{"compound": "tetragonal MgCuCd2Se4", "space_group": "I-42m", "method": "MACE-MPA-0 (machine-learned potential)", "volume [Å³ per atom]": 27.4}
{"compound": "trigonal ordered Cd0.5Hg0.5Se", "space_group": "P3m1", "method": "optB88-vdW", "volume [Å³ per atom]": 29.4}
{"compound": "As2Se3", "space_group": "R-3m", "system": "+1.2% biaxial strain in the (0001) plane", "experiment": "unstrained As2Se3 (amorphous): optical gap = 1.76 eV (298 K, Tauc gap)", "method": "N12-SX", "theoretical band gap [eV]": 0.75}
{"compound": "orthorhombic ScZnRhO4", "space_group": "Imma", "system": "+1.5% biaxial strain in the (100) plane", "method": "r2SCAN+D3(BJ)", "lowest optical phonon at the zone centre (negative if imaginary) [cm⁻¹]": 122.8}
{"compound": "RbGaBiH", "space_group": "P3m1", "method": "DFT-LDA", "volume [Å³ per atom]": 25.6}
{"compound": "Fr2LiScBr2Cl4", "space_group": "I4/mmm", "method": "PET-MAD-S 1.6 (machine-learned potential)", "elastic constant C44 [GPa]": 15.02, "Poisson's ratio (Hill average)": 0.280, "longitudinal speed of sound in a polycrystal [km/s]": 3.011, "transverse speed of sound in a polycrystal [km/s]": 1.664, "elastic Debye temperature [K]": 178.7}
{"compound": "triclinic CuHg2GaSeS3", "space_group": "P1", "method": "r2SCAN meta-GGA", "mean distance from S to its 4 nearest neighbours [Å]": 2.438}
{"compound": "La6In2NO", "space_group": "Fm-3m", "method": "DFT (PBEsol)", "theoretical band gap [eV]": 0.00}